First-principles data

We ran ωB97M-V//r2SCAN+rVV10 on H2O adsorbed on a full inhibitor layer of benzotriazole (bound by benzotriazole + OH* → C6H4N3* + H2O; 4.2 per nm²) on amorphous HfO$_{2}$ surface bearing 6.7 OH groups per nm² (1.19 nm² cell) (remark: r2SCAN+rVV10 missed its lab check on layers' densities and losses; one patch of a glass that a learned potential made) and found that its energy of molecular adsorption, with negative values meaning bound is -1.07 eV. We ran optB88-vdW//r2SCAN+rVV10 on HfCl4 adsorbed on a full inhibitor layer of (dimethylamino)trimethylsilane (bound by SiMe3(NMe2) → SiC3H9* + C2H6N*; 1.1 per nm²), less one molecule per cell, on (0001) face of ruthenium with atomic oxygen adsorbed in one of every four hcp hollows (2×2 periodicity) (1.76 nm² cell) (remark: not checked against measurements) and found that its energy of molecular adsorption, with negative values meaning bound is -2.59 eV. When Mo(CO)6 adsorbed on a full inhibitor layer of methanethiol (bound by MeSH → CH3S* + ½ H2; 6.2 per nm²), less one molecule per cell, on TiN(100) (clean surface) (1.78 nm² cell) is calculated with rev-vdW-DF2//r2SCAN+rVV10 (remark: not checked against measurements), the energy of molecular adsorption, with negative values meaning bound is -0.31 eV. We ran rev-vdW-DF2//r2SCAN+rVV10 on bis(diethylamino)silane adsorbed on a full inhibitor layer of butanethiol (bound by BuSH → C4H9S* + ½ H2; 6.1 per nm²), less one molecule per cell, on bare W(110) slab (1.48 nm² cell) (remark: not checked against measurements; the reference layer relaxed to a lower form) and found that its energy of molecular adsorption, with negative values meaning bound is -0.55 eV. We ran ωB97M-V//r2SCAN+rVV10 on dicarbonyl(cyclopentadienyl)(ethyl)ruthenium adsorbed on a full inhibitor layer of acetic acid (bound by AcOH + OH* → C2H3O2* + H2O; 3.4 per nm²), less one molecule per cell, on amorphous SiO2 with 4.1 OH per nm² (1.45 nm² cell) (remark: not checked against measurements; one patch of a glass that a learned potential made; the slab has a lower form) and found that its energy of molecular adsorption, with negative values meaning bound is -0.80 eV. We ran rev-vdW-DF2//r2SCAN+rVV10 on bis(cyclopentadienyl)dimethylhafnium adsorbed on a full inhibitor layer of acetylacetone (enol) (bound by Hacac → C5H7O2* + ½ H2; 2.7 per nm²) on bare Cu(111) slab (1.48 nm² cell) (remark: not checked against measurements) and found that its energy of molecular adsorption, with negative values meaning bound is -0.59 eV. When trimethylindium adsorbed on a full inhibitor layer of (dimethylamino)trimethylsilane (bound by SiMe3(NMe2) + H* → SiC3H9* + C2H7N; 2.7 per nm²) on amorphous Al$_{2}$O$_{3}$ surface bearing 7.2 OH groups per nm² (1.11 nm² cell) is calculated with HSE06-D3(BJ)//r2SCAN+rVV10 (remark: not checked against measurements; one patch of a glass that a learned potential made; the slab has a lower form), the energy of molecular adsorption, with negative values meaning bound is -0.77 eV.